Li4In2Al2Se3S5 in P1, No. 1, biaxial ε_∥ = -0.5%, (100) plane; PBEsol; elastic strain energy 0.343 meV/atom; mean in-plane stress (negative in compression) -0.414 GPa
NaScAs2O7 in C2, No. 5, biaxial ε_∥ = +2%, (001) plane; HSE06; longest As bond length in the first coordination shell 1.764 Å; (001) out-of-plane strain -1.928 %
Hf2S (dihafnium sulfide) in P63/mmc, No. 194, -0.8% uniaxial strain parallel to [1-100]; AM05 (remark: doubtful); density of states within about 0.2 eV of the Fermi energy 0.474 states/eV per atom
Fe2CoNi5 in Pmmm, No. 47, -1.2% uniaxial strain parallel to [001]; PET-OMat-S (machine-learned potential); volume per atom 11 Å3/atom
Ag2HgGeSe4 in Pmn21, No. 31, biaxial ε_∥ = +1%, (001) plane; N12; elastic strain energy 1.075 meV/atom; mean in-plane stress (negative in compression) 0.759 GPa
AgSnCl3 in P1, No. 1; TASK; electron effective mass 1.13 m_e
KAuC2N2 in R-3m, No. 166; PBEsol; formation energy per atom 0.0 eV per atom
YMn3Ga9 in C2/m; HISS; net magnetic moment μ 0.7 Bohr magnetons per atom
BaSrZr2O6 in Amm2, No. 38, biaxial ε_∥ = -1%, (100) plane; mBJ (remark: doubtful: the result may have an error that comes from the set-up or the analysis); hole effective mass (harmonic mean over directions) 1.647 m_e
Ca8Ir in Fm-3m, No. 225; PET-OMat-S (machine-learned potential); longitudinal sound speed in the polycrystalline material 3.519 km/s; S-wave velocity of the polycrystalline material 1.921 km/s; Debye temperature from elastic constants 188.5 K
Gd2AgZn in P4/mmm, No. 123; r2SCAN; volume per atom 24 Å3/atom
VCoGe2 in P4/nmm; r2SCAN; volume per atom 13 Å3/atom
SnW2S8 in P-3m1, No. 164; rev-vdW-DF2; formation energy per atom -0.2 eV per atom
Ca2Rh in I4/mmm; PET-OMat-S (machine-learned potential) (remark: without LO-TO splitting); highest-frequency Γ mode without LO–TO splitting 206 cm⁻¹
Nb2Co2GeSi in Pmc21; PET-OMat-S (machine-learned potential); volume per atom 14 Å3/atom
CdCu8 in I4/mmm, No. 139; HSE06; density of states within about 0.2 eV of the Fermi energy 0.240 states/eV per atom